r2SCAN+rVV10 gives lanthanum-doped Hf0.5Zr0.5O2, monoclinic P21/c polymorph, 6.25% cation-site substitution, 1.56% of O sites vacant as compensation (in-plane lattice fixed to the polar phase's (001) plane at -2% biaxial strain, most stable orientation of this phase, one Hf15Zr15La2O63 special quasirandom structure) an average Bader charge of La of 2.13 e, an average Bader charge of Hf of 2.71 e, an average Bader charge of Zr of 2.67 e and an average Bader charge of O of -1.35 e.